First-principles data

r2SCAN run on SrCuZnGa2 [I-4m2] finished: formation energy = -0.36 eV/atom
r2SCAN run on Pd3NaGe2 [Imma] finished: formation energy = -0.50 eV/atom
r2SCAN run on GdOS [Cmce] finished: formation energy = -2.83 eV/atom
r2SCAN+U run on MnFe3Sn2(PO4)6 [R3] finished: formation energy = -2.18 eV/atom
r2SCAN run on Pt4Pd5 [I4/mmm] finished: formation energy = 0.01 eV/atom
r2SCAN run on Zn3Rh4Mn [Pmmm] finished: formation energy = -0.44 eV/atom
r2SCAN run on In4PtYb [Cmcm] finished: formation energy = -0.60 eV/atom
r2SCAN run on NaLiCe2S4 [Imma] finished: formation energy = -2.06 eV/atom